Calculated properties

Task: estimate the DFT-r2SCAN result for Ba4 Cu2 O7 (P2_1/c, no. 14).
Answer: mean Bader charge (Ba) 1.53 e, mean Bader charge (Cu) 1.19 e and mean Bader charge (O) -1.22 e

Q: What does DFT-r2SCAN give for Ga1 In1 Sn6 (P4/mmm, no. 123)?
A: The mean Bader charge (In) is 0.15 e, the mean Bader charge (Ga) is -0.03 e and the mean Bader charge (Sn) is -0.02 e.

Q: What does r2SCAN+rVV10 give for Br2 Pd1 S2 Se4 (P-1, no. 2)?
A: The mean Bader charge (Pd) is 0.36 e, the mean Bader charge (Se) is 0.22 e, the mean Bader charge (S) is -0.21 e and the mean Bader charge (Br) is -0.41 e.

Task: estimate the DFT-r2SCAN result for Ca2 F8 K1 Tl1 (Pmmm, no. 47).
Answer: mean Bader charge (K) 0.88 e, mean Bader charge (Tl) 1.96 e, mean Bader charge (Ca) 1.70 e and mean Bader charge (F) -0.78 e

Q: What does DFT-r2SCAN give for Ti6AlBi2 (P-62m)?
A: The mean Bader charge (Ti) is 0.88 e, the mean Bader charge (Al) is -1.87 e and the mean Bader charge (Bi) is -1.72 e.

Q: What does DFT-r2SCAN give for V2AuAl (P4/mmm)?
A: The mean Bader charge (V) is 0.68 e, the mean Bader charge (Au) is -2.35 e and the mean Bader charge (Al) is 1.00 e.

Task: estimate the r2SCAN+rVV10 result for Ir1 La5 S4 (I4/m, no. 87).
Answer: mean Bader charge (La) 1.60 e, mean Bader charge (Ir) -2.03 e and mean Bader charge (S) -1.49 e

Task: estimate the DFT-r2SCAN result for Ag1 Ba1 Pd1 (C2/m, no. 12).
Answer: mean Bader charge (Ba) 1.23 e, mean Bader charge (Pd) -0.72 e and mean Bader charge (Ag) -0.51 e

Q: What does r2SCAN+rVV10 give for Br1 H6 N2 Na1 (C2/c, no. 15)?
A: The mean Bader charge (Na) is 0.87 e, the mean Bader charge (N) is -1.18 e, the mean Bader charge (H) is 0.39 e and the mean Bader charge (Br) is -0.82 e.

Task: estimate the r2SCAN+rVV10 result for Fr1 Na2 Se4 Ta1 (I-42m, no. 121).
Answer: mean Bader charge (Fr) 0.79 e, mean Bader charge (Na) 0.86 e, mean Bader charge (Ta) 1.89 e and mean Bader charge (Se) -1.10 e

Q: What does r2SCAN+rVV10 give for S8 Ta1 Ti3 (R-3m, no. 166)?
A: The mean Bader charge (Ti) is 1.83 e, the mean Bader charge (Ta) is 2.13 e and the mean Bader charge (S) is -0.95 e.

Q: What does DFT-r2SCAN give for Au1 Pd1 Se2 (R-3m, no. 166)?
A: The mean Bader charge (Pd) is 0.31 e, the mean Bader charge (Au) is 0.01 e and the mean Bader charge (Se) is -0.16 e.